{"compound": "hexagonal Sc6IrP2", "space_group": "P-62m, hexagonal", "method": "r2SCAN", "cell volume per atom [A^3/atom]": 19.4}
{"compound": "cubic TiVMoCo", "space_group": "F-43m, cubic", "method": "r2SCAN", "plasma energy [eV]": 3.09, "Fermi velocity vF (rms) [×10⁵ m/s]": 3.53, "ρ0 × λ [×10⁻¹⁶ Ω m²]": 19.5}
{"compound": "tetragonal Ni4Pt3", "space_group": "I4/mmm, tetragonal", "method": "r2SCAN", "bare Drude plasma energy [eV]": 6.46, "minimum unscreened plasma energy over polarizations [eV]": 5.40, "plasmonic figure of merit −ε′/ε″ at 633 nm": 0.89, "solar absorptance of an opaque sample [%]": 25, "visible light transmittance of a 10 nm film [%]": 22, "hyperbolic bandwidth [eV]": 0.00}
{"compound": "monoclinic La6Sb3As2P", "space_group": "C2/m, monoclinic", "method": "r²SCAN+rVV10", "La–P nearest-neighbor distance [Å]": 3.07, "La–As nearest-neighbor distance [Å]": 3.10, "La–Sb nearest-neighbor distance [Å]": 3.23}
{"compound": "monoclinic Rb2KCeCl6", "space_group": "P21/c, monoclinic", "method": "r²SCAN+U", "density-of-states mass of conduction electrons [m_0]": 34, "Nc at room temperature [per cm³]": 4.9e+21, "splitting between the lowest CB and the next like-spin CB [eV]": 0.00, "energy of the opposite-spin conduction band minimum above the CBM [eV]": 0.83, "mh* (DOS) [m_0]": 23, "hole effective density of states (Nv) at room temperature [per cm³]": 2.8e+21}
{"compound": "MnRh2As", "space_group": "Immm", "method": "r2SCAN", "4p-projected electron count per As site in the occupied bands": 3.5, "As 4p-band center vs. EF (occupied states) [eV]": -5.46}
{"compound": "trigonal Nb3SI4Br3", "space_group": "P3m1, trigonal", "method": "r²SCAN+rVV10 shifted to the HSE06 gap", "long-wavelength index of refraction": 2.81, "high-frequency dielectric constant": 7.87, "n(589 nm)": 2.81, "static electronic birefringence": 0.446, "refractive-index anisotropy at 589 nm": 0.127, "direct-transition absorption onset at α = 1 × 10⁴ cm⁻¹ [eV]": 1.52}
{"compound": "PdPt5Te12", "space_group": "C2/m", "method": "r²SCAN+rVV10", "5p-projected electron count per Te site in the occupied bands": 4.1, "Te 5p-band center vs. EF (occupied states) [eV]": -3.67}
{"compound": "skutterudite Sn3Ir2Se3", "space_group": "R-3, rhombohedral", "method": "r2SCAN", "mh* (ab plane) [m_0]": 0.15, "hole effective mass along the c axis [m_0]": 0.16}
{"compound": "Ba2Pt4InBi3", "space_group": "P-4m2", "method": "r²SCAN+rVV10", "volume-specific absorption cross-section σ_abs/V of a small sphere in H₂O (400–700 nm) [μm²/μm³]": 22, "volume-specific absorption cross-section σ_abs/V of a small sphere in H₂O (700–1350 nm) [μm²/μm³]": 6.7}
{"compound": "monoclinic tantalum(V) oxide (Ta2O5)", "space_group": "C2, monoclinic", "method": "r2SCAN", "electron effective mass at 8° from the normal to the ab plane [m_0]": 0.86, "electron effective mass along b [m_0]": 1.0, "effective electron mass at 8° to the a direction [m_0]": 2.5}
{"compound": "tetragonal ordered BeSe0.5S0.5", "space_group": "P-4m2, tetragonal", "method": "r²SCAN shifted to the HSE06 gap", "long-wavelength index of refraction": 2.30, "high-frequency dielectric constant": 5.27, "n(589 nm)": 2.36, "static electronic birefringence": 0.005, "refractive-index anisotropy at 589 nm": 0.006, "Abbe no.": 28}